DFT results

Task: estimate the r²SCAN+rVV10 result for the P21/c monoclinic phase of ZrO2 with Gd dopants at 12.5% of cation sites and charge-neutralizing O vacancies at 3.12% of sites (on a (001) polar-phase template at +2% epitaxial strain, in its own energetically favored orientation, one Zr28Gd4O62 quasirandom configuration).
Answer: mean Born effective charge on Gd atoms 4.00 e, mean Born effective charge on Zr atoms 5.24 e and mean Born effective charge on O atoms -2.62 e